Calculated properties

Within PET-MAD-S 1.6 (machine-learned potential), Mg3HgZnSe5 (space group R3m) is found to have a volume per atom of 26 Å³/atom.
ordered Cd0.5Hg0.5S (space group R3m) ((10-10)-plane biaxial strain: +0.75%) was studied in PBEsol, where its volume per atom equals 25 Å³/atom.
Within PBEsol, Y2MnZn4Ga3 (space group P-4m2) is found to have an E_f of -0.4 eV/atom.
ZrRuCoAl (space group F-43m) was studied in PBEsol, where its N(E) within ~0.2 eV of E_F equals 0.164 states/eV per atom, its average Fermi velocity equals 3.475 10⁵ m/s, its isotropic shear modulus μ (Hill approximation) equals 97.28 GPa, its E_VRH equals 250.2 GPa, its elastic modulus C11 equals 333.1 GPa and its elastic modulus C12 equals 125.8 GPa.